First-principles data

## Hf4CoBi2 (C2/c), Ru replacing Co, on 1 of 4 sublattice sites
DFT-HSE06 results
density of electronic states g(E) within roughly 0.4 eV on either side of the Fermi level: 0.491 states/eV per atom

## NbMo3S2Se6 (P-6m2), Te replacing Se (site 3 of 3), on 1 of 18 sublattice sites
GAM results
density of electronic states g(E) within roughly 0.4 eV on either side of the Fermi level: 0.211 states/eV per atom

## Hf3PtCu2Zn3 (P31m), neutral Pt on the Zn site, 27-atom supercell
r²SCAN+D3(BJ) results
density of electronic states g(E) within roughly 0.4 eV on either side of the Fermi level: 0.639 states/eV per atom

## Ti4V2C3N3 (P4mm)
r²SCAN+D3(BJ)-ATM results
density of electronic states g(E) within roughly 0.4 eV on either side of the Fermi level: 0.407 states/eV per atom